monoclinic InGaAl₂N₄ (No. 6) by HSE06@PBE -> calculated band gap 2.85 eV
hexagonal Y₂InGaS₆ (No. 187), 4.5 GPa by HSE06@PBE -> calculated band gap 1.40 eV
orthorhombic FeNiB (No. 38), +0.5% uniaxial strain parallel to [001] by PBE -> calculated band gap 0.00 eV
orthorhombic SnSi₂O₆ (No. 21), fixed GeSi₂O₆ cell by PBEsol -> calculated band gap 3.35 eV